Computed values

When HfLiKF₆ (P-31c) is calculated with r²SCAN, the cohesive energy Ec including the spin-orbit interaction is 5.20 eV/atom.